Calculated properties

| compound | space group | case | theory | principal ¹⁷O hyperfine value (smallest in size) [MHz] | principal ¹⁷O hyperfine value (middle in size) [MHz] | principal ¹⁷O hyperfine value (largest in size) [MHz] | core-polarization part of the isotropic ¹⁷O hyperfine coupling [MHz] |
|---|---|---|---|---|---|---|---|
| alpha-quartz silicon(IV) oxide | P3_221 | Pt_Si defect, charge 0, spin 1, about C2 symmetry, nucleus: O with 2 Si at 1.60 to 1.61 Å, 3.99 Å from the atom with the most spin, mean of 2 alike | hybrid DFT (HSE06) | -0.19 | -0.28 | -3.26 | 0.73 |